tetragonal praseodymium neodymium nitride (PrNd₄N₅) (I4); r²SCAN; ΔHf -1.6 eV atom⁻¹
tetragonal intermetallic CrPd₁₂In₃ (P4/mmm); r²SCAN; ΔHf -0.4 eV atom⁻¹
monoclinic lanthanum nickel carbide (La₃NiC₄) (C2/m); r²SCAN; ΔHf -0.3 eV atom⁻¹
orthorhombic intermetallic Sr₃CaRh (C222₁); r2SCAN+rVV10; ΔHf -0.2 eV atom⁻¹
triclinic lithium silver calcium bromide (LiAg₂CaBr₆) (P1̄); r2SCAN+rVV10; ΔHf -1.2 eV atom⁻¹
orthorhombic rubidium neptunium sulfide (RbNp₂S₆) (Immm); r2SCAN+rVV10; ΔHf -1.6 eV atom⁻¹
triclinic potassium sodium cobalt bromide (KNaCo₂Br₈) (P1); r2SCAN+U+rVV10; ΔHf -0.8 eV atom⁻¹
YbMnCoGe2 (I-4m2); r²SCAN; ΔHf -0.5 eV atom⁻¹
trigonal As₂SeY₃ (P3̄m1); r²SCAN; ΔHf -1.9 eV atom⁻¹
tetragonal CeCuOSe (P4/nmm); r²SCAN; ΔHf -2.2 eV atom⁻¹
Sr2Cu5Ge3 (Ibam); r²SCAN; ΔHf -0.3 eV atom⁻¹
monoclinic H₈N₂O₈S₂ (P2₁/c); r2SCAN+rVV10; ΔHf -0.9 eV atom⁻¹ [experimental value: formation enthalpy = -0.8597 eV/atom]
monoclinic intermetallic Ba₄PdIn (P2₁/m); r²SCAN; ΔHf -0.4 eV atom⁻¹
orthorhombic intermetallic CaRhIn₄ (Pmma); r²SCAN; ΔHf -0.5 eV atom⁻¹
Pr6Fe13Tl (I4/mcm); r²SCAN; ΔHf 0.0 eV atom⁻¹
monoclinic Ba₁₂InC₁₈H₄ (C2/m); r2SCAN+rVV10; ΔHf -0.1 eV atom⁻¹
tetragonal rubidium actinium molybdenum oxide (RbAcMo₂O₈) (P4/nnc); r²SCAN; ΔHf -2.6 eV atom⁻¹
orthorhombic gold tin arsenide (Au₁₄SnAs) (Amm2); r²SCAN; ΔHf 0.1 eV atom⁻¹
Ni5Cu (Cmmm); r²SCAN; ΔHf 0.0 eV atom⁻¹
hexagonal calcium zirconium boride (CaZrB₄) (P6/mmm); r²SCAN; ΔHf -0.6 eV atom⁻¹
monoclinic MnN₂O₂ (P2₁/m); r2SCAN+rVV10; ΔHf -1.2 eV atom⁻¹
orthorhombic intermetallic Sc₂PtAuGa₄ (Amm2); r²SCAN; ΔHf -0.8 eV atom⁻¹
hexagonal intermetallic CaCu₃Zn₂ (P6/mmm); r²SCAN; ΔHf -0.2 eV atom⁻¹
hexagonal cesium uranium telluride (CsUTe₂) (P6₃/mmc); r2SCAN+rVV10; ΔHf -1.3 eV atom⁻¹
orthorhombic intermetallic Yb₂Cu₂Al (Immm); r²SCAN; ΔHf -0.3 eV atom⁻¹
BaSi7P10 (P1); r²SCAN; ΔHf -0.4 eV atom⁻¹
orthorhombic rubidium silver strontium iodide (Rb₂AgSrI₅) (Cmc2₁); r2SCAN+rVV10; ΔHf -1.5 eV atom⁻¹
orthorhombic intermetallic MnAu₃Al₂ (Cmmm); r²SCAN; ΔHf -0.3 eV atom⁻¹
TlSr2PuBr8 (P2/m); r2SCAN+U; ΔHf -2.0 eV atom⁻¹
cubic C₁₂Fe₈La₂₁Si₇ (Fm3̄m); r²SCAN; ΔHf -0.4 eV atom⁻¹
Sb3O4F (Cc); r2SCAN+rVV10; ΔHf -1.6 eV atom⁻¹
Na3TiV2O6 (C2/m); r2SCAN+U; ΔHf -2.5 eV atom⁻¹